Within mBEEF, Ag₃Rh₂Mg₄ (10-10) (P-3m1) (7.7 Å film) is found to have a γ_surf of 1.40 J m-2. Within DFT (PBEsol), SnNiLaSi (001) (Cmcm) (4.3 Å film) is found to have a γ_surf of 1.29 J m-2. ordered Cd₀.₈Zn₀.₂S₀.₆Se₀.₄ (010) (Cm) (8.2 Å film) was studied in vdW-DF-cx (remark: doubtful: it includes the strain energy of another functional's geometry), where its γ_surf equals 0.51 J m-2. NiHfP (010) (Pnma) (3.7 Å film) was studied in DFT (PBEsol), where its γ_surf equals 2.32 J m-2. Na₄OI₂ (100) (I4/mmm) (9.3 Å film) was studied in DFT (r2SCAN), where its γ_surf equals 0.30 J m-2. Within r2SCAN+SOC, SnZnYb (10-10) (P6₃mc) (15.9 Å film) (remark: doubtful: it includes the strain energy of another functional's geometry) is found to have a γ_surf of 1.23 J m-2. Within WC, the (100) surface of V2MoO6 (P42/mnm) (9.3 Å film) (remark: doubtful: it includes the strain energy of another functional's geometry) is found to have a γ_surf of 1.00 J m-2. Sn₄Ir₃ (10-11) (R-3m) (7.1 Å film) was studied in HISS (remark: doubtful: it includes the strain energy of another functional's geometry), where its γ_surf equals 1.18 J m-2.